Computed values

monoclinic InB₅P₆ [Cm] by r2SCAN meta-GGA -> mean distance d_avg of the 4 nearest atoms from the B site 2.029 Å
Ga2BAs2Sb [Cm] by DFT (PBE) -> mean distance d_avg of the 4 nearest atoms from the B site 2.229 Å
monoclinic GaB₃P₄ [Cm] by r2SCAN meta-GGA -> mean distance d_avg of the 4 nearest atoms from the B site 2.014 Å
monoclinic Ga₇BAs₈ [Pm] by r2SCAN meta-GGA -> mean distance d_avg of the 4 nearest atoms from the B site 2.136 Å
B3Al5N8 [Pm] by DFT (PBEsol) -> mean distance d_avg of the 4 nearest atoms from the B site 1.665 Å
monoclinic InBAl₄N₆ [Cm] by DFT (PBEsol) -> mean distance d_avg of the 4 nearest atoms from the B site 1.690 Å
monoclinic B₆AsSb₅ [Cm] by DFT (PBEsol) -> mean distance d_avg of the 4 nearest atoms from the B site 2.236 Å